Calculated properties

Formula; Space group; Theory; E_f [eV/atom]
triclinic NaGdGe38Se8S32; No. 1; r2SCAN; -0.31
tetragonal BiAlO3; No. 87; r2SCAN; -2.29